Computed values

[r²SCAN] Mn7NbO12 in Cm, #8: maximum spin magnetic moment on a single atom = 4.600 μ_B
[GGA-PBEsol] BaCrO2 in P4/mmm, #123, -2% (001) biaxial strain: maximum spin magnetic moment on a single atom = 2.816 μ_B